Calculated properties

(001)-oriented Ca$_3$Ag$_6$In$_5$ surface [Immm, #71] by DFT-r2SCAN -> workfunction 3.45 eV
Li$_4$YP$_2$ [R$\bar{3}$m, #166] by r2SCAN+D4 -> K$_0$ 59 GPa
In$_{11}$S$_{16}$ [P$\bar{4}$m2, #115] by phonons alone in r2SCAN, at 300 K -> electron λ$_{mfp}$ (300 K, r2SCAN, any SOC correction applied) 4.3 nm, phonon-limited electrical resistivity at 300 K (r2SCAN, including any spin-orbit correction) 170.60 μΩ cm
(01$\bar{1}$5)-oriented paraelectric lithium tantalate surface by DFT-r2SCAN -> surface energy per unit area 1.26 J/m2
CaLaAlO4 [I4mm] by DFT-r2SCAN -> volumetric mass density 5.30 g cm⁻³, decomposition energy (negative if stable) 29 meV/atom, cohesive energy E$_c$ 6.47 eV per atom
MgHgTe$_2$ [R3m, #160] by first-order quasi-harmonic phonons in HSE06 (with r2SCAN's k-mesh correction) -> quasi-harmonic atomic volume at 300 K (HSE06) 34.77 Å³ per atom, absolute ratio of negative- to positive-Grüneisen mode contributions to thermal expansion at 300 K (HSE06) 34 %
Pd4Au3Al [I4/mmm] by DFT-r2SCAN -> K$_0$ 170 GPa
Sr$_3$ZnIn [P2$_1$/m, #11] by DFT-r2SCAN -> magnetic moment 0.00 μ_B/atom